Compound & Space group & Case & Theory & Remark & Result \\
\hline
Cs2HfF6 & P-3m1 & on the lattice of Fr2HfF6 & PBEsol & without LO-TO splitting & ω_max(Γ) 565 cm^-1 \\
SrCaSc2Sb2O2 & Pmm2 & - & r2SCAN & - & formation energy per atom -2.3 eV atom⁻¹ \\
Ga3AlAsSb3 & P3m1 & -1% uniaxial strain along [11-20] & r2SCAN & - & lowest zone-centre optic mode frequency (negative when imaginary) 40.09 cm^-1 \\
trigonal HgCd₃Mg₂Se₆ & P3m1 & - & HISS+SOC & - & calculated VBM–CBM gap 1.5 eV \\
cubic Zn₃CuTe₄ & P4̄3m & - & r2SCAN & - & polycrystalline transverse sound velocity 1.725 km/s; Debye temperature from elastic constants 191.2 K \\
hexagonal Be₃Ca & P6₃/mmc & - & PBEsol & - & bulk modulus 55 GPa \\
rhombohedral PtMnCl₆ & R3̄ & - & PBEsol & - & volume 21 Å³/atom \\
orthorhombic AlInAsSb & Pmm2 & at 1 GPa & r2SCAN & - & unit cell dimension a 4.281 Å; cell parameter along the b axis 4.329 Å; lattice parameter c 6.100 Å; theoretical density 4.973 g/cm3; nearest-neighbor distance averaged over all atoms 2.575 Å; shortest center-to-vertex distance in the Al coordination polyhedron 2.504 Å \\
Zr3Al & Pmmn & - & optB86b-vdW & doubtful: the average over energy may be far from the value at the Fermi level itself, and can even change the other way & electronic density of states near the Fermi level (within about 0.2 eV) 0.940 states/eV per atom \\
rhombohedral Pb₅S₄Te & R3̄m & - & r²SCAN+rVV10 & - & formation energy per atom -0.7 eV atom⁻¹ \\
tetragonal GaNi₂CaSi & I4mm & - & PET-OMat-S (machine-learned potential) & - & volume 16 Å³/atom \\
cubic Au₃PdN & Pm3̄m & - & r2SCAN & - & theoretical density 15.04 g/cm3; nearest-neighbor distance averaged over all atoms 2.319 Å; unit cell dimension a 4.282 Å; mean distance d_avg of the 2 nearest atoms from the Au site 2.141 Å \\
rhombohedral ScTlF₆ & R3̄ & at 20 GPa & HSE06 & without LO-TO splitting & ω_max(Γ) 638 cm^-1 \\
SrAg2Y & Fm-3m & - & TPSS & - & electronic density of states near the Fermi level (within about 0.2 eV) 0.768 states/eV per atom; mean magnitude of the group velocity on the Fermi surface 5.277 10⁵ m/s \\
KNaZnO2 & C2/c & - & PBEsol & without LO-TO splitting & ω_max(Γ) 523 cm^-1 \\
rhombohedral MnCaF₆ & R3̄ & -4.5% uniaxial strain along [0001] & HISS & - & calculated VBM–CBM gap 6.9 eV \\